compound; space group; case; theory; remark; result
Co3Ni; Pm-3m, no. 221; lattice parameters set to MoCo3 values; PET-OMat-S (machine-learned potential); without LO-TO splitting; highest zone-center phonon frequency 216 cm⁻¹
Al2Ga2N3P; P3m1, no. 156; at a pressure of 5 GPa; PET-OMat-S (machine-learned potential); -; lowest optical phonon at the zone centre (negative if imaginary) 92.59 cm⁻¹